Calculated properties

## alpha-germanium(II) telluride (space group R3m), In on the Ge site
HSE06 hybrid DFT results
nearest-neighbour In–Te distance, charge state 0: 2.95 Å
In dopant offset from the lattice site at q = 0: 0.05 Å
nearest-neighbour In–Te distance, charge state -1: 3.06 Å
In dopant offset from the lattice site at q = -1: 0.13 Å